Compound & Case & Functional & Product-state Ge-F distance, shorter of the two newly formed bonds [Å] & d(Ge-F) of the newly formed bond in the product, longer of two [Å] \\
\hline
(110) surface of germanium with every outermost atom terminated by a single hydrogen atom & etch step (*Ge)(*GeH)2GeF + F2(g) → (*GeH)2GeF2 + *GeF (F2 breaking the Ge-Ge back bond), 1.36 nm² cell & r²SCAN+rVV10 & 1.74 & 1.81 \\